Computed values

Formula & Space group & Method & Remark & Result \\
\hline
lithium magnesium nitride (Li$_{4}$MgN$_{2}$) & R$\bar{3}$m & DFT-r2SCAN & - & mean electron mass 0.19 m_e \\
zirconium titanium boride (ZrTi$_{2}$B$_{2}$) & I4/mmm & DFT-PBEsol & without LO-TO splitting & top optical phonon 779 cm-1 \\
rubidium cesium zinc phosphide (RbCsZn$_{2}$P$_{2}$) & P$\bar{3}$m1 & SevenNet-0 (machine-learned potential) & - & bulk modulus 31 GPa \\
intermetallic HfTaPt$_{4}$ & Pmmm & DFT-r2SCAN & - & energy of formation -0.97 eV/atom \\